Simulation summary

Within r2SCAN meta-GGA, orthorhombic Hf4BN2 in Cmcm, orthorhombic is found to have a reflectivity at 450 nm of 41 %, a reflectivity at 550 nm of 47 %, a reflectivity at 633 nm of 52 % and a reflectivity at 650 nm of 53 %.
ZrSnSi2O7 in C2 was studied in r2SCAN shifted to the HSE06 gap, where its photon energy at which the direct absorption coefficient reaches 1 μm⁻¹ equals 4.24 eV, its calculated blueshift of the absorption onset from the bandgap equals 0.02 eV, its photon energy at which the direct absorption coefficient reaches 10 μm⁻¹ equals 4.57 eV, its α at 589 nm (direct transitions only) equals 0.00 per μm and its maximum theoretical PV efficiency for a 0.5-micrometer-thick absorber (direct absorption only) equals 0.0 %.
trigonal YCrNpO6 in P-31c, trigonal was studied in r2SCAN meta-GGA, where its magnetic moment at the Cr site equals 2.31 Bohr magnetons, its magnetic moment at the Np site equals 1.18 Bohr magnetons and its magnetic moment at the O site equals -0.04 Bohr magnetons.
tetragonal HfZr2Ga9 in P4/mmm, tetragonal was studied in r2SCAN meta-GGA, where its Ga 4p orbital occupancy per atom equals 2.0 and its Ga 4p-band center vs. EF (occupied states) equals -4.33 eV.
monoclinic AuSc2NpO8 in C2/m, monoclinic was studied in r2SCAN meta-GGA, where its Np 5f orbital occupancy per atom equals 3.5, its band center ε_5f − E_VBM of occupied Np states equals -2.69 eV, its O 2p orbital occupancy per atom equals 4.7 and its band center ε_2p − E_VBM of occupied O states equals -2.76 eV.
hexagonal ordered HfAs0.5P0.5 in P63/mmc, hexagonal was studied in r2SCAN meta-GGA, where its volume-specific absorption cross-section σ_abs/V of a small sphere in H₂O (400–700 nm) equals 16 μm²/μm³ and its volume-specific absorption cross-section σ_abs/V of a small sphere in H₂O (700–1350 nm) equals 5.2 μm²/μm³.
Within r2SCAN meta-GGA, trigonal RbAl(SeO4)2 in P-3, trigonal is found to have an enthalpy of formation of -1.50 eV per atom.
Within r2SCAN meta-GGA, SrCaSn2 in P4/mmm is found to have a Sn 5s orbital occupancy per atom of 1.7, a Sn 5s-band center vs. EF (occupied states) of -7.09 eV, a Sn 5p orbital occupancy per atom of 3.5 and a Sn 5p-band center vs. EF (occupied states) of -1.88 eV.
C13H13NO2S in P21 was studied in r2SCAN+rVV10, where its energy separation between the two highest valence bands equals 0.00 eV.
Within r2SCAN meta-GGA, rhombohedral Mg5Rh2 in R-3m, rhombohedral is found to have a Rh 4d partial density of states at the Fermi level per eV per Rh atom of 0.20.
Within r2SCAN+U, rhombohedral Na2LiUCl6 in R3, rhombohedral is found to have a magnetisation μ0M of 0.14 T.
Within r2SCAN meta-GGA, tetragonal Ca2Ni4PtAs3 in P-4m2, tetragonal is found to have an imaginary part of the interband dielectric function at 0.5 eV of 54, an imaginary part of the interband dielectric function at 0.75 eV of 23, an imaginary part of the interband dielectric function at 1 eV of 19, an imaginary part of the interband dielectric function at 1.25 eV of 27, an imaginary part of the interband dielectric function at 1.5 eV of 23 and an imaginary part of the interband dielectric function at 2 eV of 14.
orthorhombic SrLaCuSi3 in Fmmm, orthorhombic was studied in r2SCAN meta-GGA, where its reflectivity at 450 nm equals 43 %, its reflectivity at 550 nm equals 45 %, its reflectivity at 633 nm equals 39 % and its reflectivity at 650 nm equals 39 %.
Within r2SCAN meta-GGA, BaCa2(CO3)2F2 in Cmcm is found to have a conduction-band density-of-states effective mass of 2.1 m_0, an electron effective density of states (Nc) at room temperature of 7.7e+19 per cm³, an energy separation to the next conduction band of 0.33 eV, an effective mass of holes of 4.4 m_0, a hole density-of-states effective mass of 6.3 m_0 and an effective DOS Nv (T = 300 K) of 4e+20 per cm³.
monoclinic K3Sr2US6 in C2/m, monoclinic was studied in r2SCAN+rVV10 shifted to the HSE06 gap, where its refractive index n for 589 nm light polarised normal to (001) equals 2.08, its index of refraction for b-polarized light (589 nm) equals 2.14 and its index of refraction for a-polarized light (589 nm) equals 2.15.
Within HSE06 hybrid DFT, rhombohedral PaHSeBr in R3m, rhombohedral is found to have a highest Pa on-site moment magnitude within atom-centered spheres of 0.78 Bohr magnetons.
Within r2SCAN meta-GGA, tetragonal Sc4In in I4/m, tetragonal is found to have an imaginary part of the interband dielectric function at 3 eV of 9.0 and an imaginary part of the interband dielectric function at 5 eV of 6.1.
Within r2SCAN meta-GGA, tetragonal Y2Rh5ZnGe2 in P4/mbm, tetragonal is found to have an unscreened intraband plasma energy of 2.83 eV, a smallest principal Drude plasma energy ħω_p of 1.69 eV, a lowest plasmon frequency of 12.62 eV, a quasi-static Q_LSPR (−ε1/ε2) at 633 nm of 0.12, a percentage of solar radiation absorbed by an opaque slab of 43 % and a luminous transmittance of a 10 nm thick film of 27 %.
hexagonal Y3Pt2Sn3 in P-62m, hexagonal was studied in r2SCAN meta-GGA, where its reflectivity at 450 nm equals 52 %, its reflectivity at 550 nm equals 49 %, its reflectivity at 633 nm equals 58 % and its reflectivity at 650 nm equals 58 %.
rhombohedral CsNdTe2 in R-3m, rhombohedral was studied in r2SCAN+rVV10, where its main component Vzz of the EFG tensor at Cs equals -8.94 ×10²¹ V/m², its cesium electric field gradient (EFG) asymmetry parameter equals 0.00, its Cs quadrupolar coupling constant CQ (absolute value) equals 0.741 MHz, its highest nuclear quadrupole resonance frequency of cesium equals 0.159 MHz, its main component Vzz of the EFG tensor at Te equals -0.28 ×10²¹ V/m² and its tellurium electric field gradient (EFG) asymmetry parameter equals 0.00.
monoclinic TaNb4Au in P2/m, monoclinic was studied in r2SCAN meta-GGA, where its imaginary part of the interband dielectric function at 0.5 eV equals 100, its imaginary part of the interband dielectric function at 0.75 eV equals 82, its imaginary part of the interband dielectric function at 1 eV equals 59, its imaginary part of the interband dielectric function at 1.25 eV equals 46, its imaginary part of the interband dielectric function at 1.5 eV equals 35 and its imaginary part of the interband dielectric function at 2 eV equals 26.
Within r2SCAN meta-GGA, monoclinic Ca3Zn2Sn7 in P2/m, monoclinic is found to have a real part of the dielectric constant at a wavelength of 633 nm of -9.1 and an ε2 at 633 nm of 20.
triclinic Rb2Bi(ClO4)5 in P-1, triclinic was studied in r2SCAN meta-GGA, where its ⟨q_Bader⟩(Rb) equals 0.94 e, its ⟨q_Bader⟩(Bi) equals 2.19 e, its ⟨q_Bader⟩(Cl) equals 3.31 e and its ⟨q_Bader⟩(O) equals -1.03 e.
triclinic Lu4(Te4O10)(SO4)4 in P-1, triclinic was studied in r2SCAN meta-GGA, where its elastic stiffness constant C24 equals -1.6 GPa, its elastic stiffness constant C25 equals -4.1 GPa, its elastic stiffness constant C26 equals 14.4 GPa, its elastic stiffness constant C34 equals -8.3 GPa, its elastic stiffness constant C35 equals -5.4 GPa and its elastic stiffness constant C36 equals 9.2 GPa.